According to r2SCAN+rVV10, the etch step CF4(g) → CF3 (on 3 Ni) + F (on 2 Ni) (CF4 breaking its C-F bond) on bare Ni(100) (0.96 nm² cell) has a net Bader charge on the reacting Ni atom at the saddle point of 0.23 e, a net Bader charge on the reacting C atom at the saddle point of 2.24 e and a net Bader charge on the reacting F atom at the saddle point of -0.66 e.